Calculated properties

According to PBEsol, orthorhombic MnCu2Al3 [Cmmm, #65] has a cell volume per atom of 13 Å³/atom.
At the r2SCAN level, Li6As2O6SeS [R3] shows a harmonic average of the effective mass of holes over crystal directions of 1.905 m_e.
According to PBEsol, rhombohedral HfSeH2 [R3m, #160] has a formation energy from the elements of -0.8 eV per atom.
At the r2SCAN+SOC level, TaSi [Pnma] (+1% uniaxial strain along [001], other dimensions held) shows an electronic DOS in a window of about ±0.2 eV centered on the Fermi energy of 0.472 states/eV per atom, a total energy per atom referenced to zero strain of 2.048 meV atom⁻¹ and a uniaxial stress (tension positive) of 4.249 GPa.
According to SCAN+rVV10, In2P2S2Te3Se3 [P1] (remark: doubtful: it includes the strain energy of another functional's geometry) has a formation energy from the elements of -0.2 eV per atom.
According to LDA, orthorhombic ordered GaAs0.5Sb0.5 [Pmm2, #25] has a cell volume per atom of 25 Å³/atom.
According to PBEsol, tetragonal SrPtGa3 [I4mm, #107] has a lowest zone-center optical phonon frequency (negative if imaginary) of 71.91 1/cm, a phonon-limited in-plane resistivity ρab at 300 K of 17.10 μΩ·cm, a phonon-limited electrical resistivity ρc at 300 K of 24.09 μΩ·cm, a λ of 0.523 and a mean free path of electrons at 300 K of 7.191 nm.
At the r2SCAN level, La3CAs [Pm-3m] shows a mass density of 6.294 g/cm³, a mean NN distance of 2.763 Å, a unit cell dimension a of 5.103 Å and a ⟨d⟩ from the As site to its 12 NNs of 3.608 Å.
At the r2SCAN level, cubic ScIr2In [Fm-3m, #225] shows a formation energy from the elements of -0.8 eV per atom.
At the r2SCAN level, tetragonal Ag2ScInS4 [I-4, #82] (sheared by +2.4% between the [001] and [100] axes) (remark: without LO-TO splitting) shows an ω_max(Γ) of 349 1/cm.
At the r2SCAN level, tetragonal TiNbSi2As2 [P4mm, #99] shows an electronic DOS in a window of about ±0.2 eV centered on the Fermi energy of 0.295 states/eV per atom, a Drude plasma energy ħω_p averaged over directions of 3.598 eV, an in-plane Drude plasma frequency of 4.126 eV, a c-axis Drude plasma frequency of 2.188 eV, a ρ × λ (directional average) of 19.46 10⁻¹⁶ Ω m² and an in-plane ρ0 × λ (⊥ c) of 14.99 10⁻¹⁶ Ω m².
At the r2SCAN+rVV10 level, triclinic AgCuCdSnSe2S2 [P1, #1] (remark: doubtful: the gap is so narrow that the bands may be inverted) shows a harmonic average of the effective mass of holes over crystal directions of 0.391 m_e.
According to PET-MAD-S 1.6+D3(BJ) (machine-learned potential), Ba4Cl3FAt4 [I-42m] has a modulus of rigidity (Hill average) of 8.44 GPa, a Hill-averaged Young's modulus of 22.57 GPa, a stiffness matrix element C11 of 37.44 GPa, a stiffness matrix element C12 of 11.29 GPa, a stiffness matrix element C13 of 20.13 GPa and a stiffness matrix element C33 of 31.18 GPa.
At the LDA level, cubic PdPtSb [F-43m, #216] shows a calculated band-gap energy of 0.0 eV.
According to SG4, orthorhombic BaSr3Co2Pd2N2 [Fmmm, #69] has an electronic DOS in a window of about ±0.4 eV centered on the Fermi energy of 0.474 states/eV per atom.
According to MACE-MPA-0 (machine-learned potential), tetragonal Ag2Co5 [I4/mmm, #139] has a lowest zone-center optical phonon frequency (negative if imaginary) of 59.80 1/cm.
At the r2SCAN level, monoclinic ordered InP0.8Sb0.2 [Cm, #8] (under uniaxial strain of +1% in the [100] direction) shows a calculated minimum direct band gap of 0.368 eV.
According to r2SCAN, monoclinic In4Al2AsPSb4 [C2, #5] has a harmonic average of the effective mass of holes over crystal directions of 0.095 m_e, a highest Γ-point phonon frequency of the simulation cell of 341.0 1/cm and an enthalpy of mixing ΔH_mix from the Imm2 end members In2AlPSb2 and In2AlAsSb2 of -0.614 meV atom⁻¹.
According to vdW-DF3-opt1, rhombohedral HgCd4SeTe4 [R3m, #160] (remark: doubtful: it includes the strain energy of another functional's geometry) has a formation energy from the elements of -0.4 eV per atom.
According to PET-OMat-S (machine-learned potential), monoclinic RbCu3S2 [C2/m, #12] has a lowest zone-center optical phonon frequency (negative if imaginary) of 47.97 1/cm.
According to HISS, orthorhombic La3As2S [Immm, #71] (remark: without LO-TO splitting) has an ω_max(Γ) of 223 1/cm.
At the mTASK level, cubic La3ZrO [Pm-3m, #221] shows a calculated band-gap energy of 0.0 eV.
At the GAM level, tetragonal NaIn3P2Te2 [P-4m2, #115] (remark: without LO-TO splitting) shows an ω_max(Γ) of 289 1/cm.
At the r2SCAN level, tetragonal Hf4V3MoGa4 [I-42m, #121] shows a formation energy from the elements of -0.4 eV per atom.
According to r2SCAN, tetragonal YFe2P2 [I4/mmm, #139] has a mass density of 6.353 g/cm³, a mean NN distance of 2.347 Å, a unit cell dimension a of 3.796 Å, a cell length c of 9.525 Å and a ⟨d⟩ from the Fe site to its 4 NNs of 2.189 Å.
At the PBEsol level, monoclinic Na2YBiTe4 [P2/m, #10] (biaxial ε∥ = +2%, (100) plane) (remark: without LO-TO splitting) shows an ω_max(Γ) of 167 1/cm.
At the r2SCAN level, MgSc2Al [Fm-3m] shows a cell volume per atom of 21 Å³/atom.
According to HISS, tetragonal MgY2ScO [P4/mmm, #123] (remark: doubtful: it relaxed to a cell whose proportions differ from the given one's by over 8%) has a cell volume per atom of 22 Å³/atom.
According to HSE06, PdInSn [Cmmm] has a cell volume per atom of 21 Å³/atom.
At the r2SCAN+D4 level, orthorhombic Cd2InPN4 [Pmn21, #31] shows a formation energy from the elements of -0.3 eV per atom.
According to PBEsol, tetragonal PtZn3 [I4/mmm, #139] has an in-plane ρ0 × λ (⊥ c) of 9.930 10⁻¹⁶ Ω m² and a c-axis resistivity scaling figure of merit (ρ0λ) of 17.10 10⁻¹⁶ Ω m².
According to optB88-vdW, monoclinic BaScTe3 [C2/m, #12] (remark: doubtful: it relaxed to a cell whose proportions differ from the given one's by over 8%) has a cell volume per atom of 38 Å³/atom.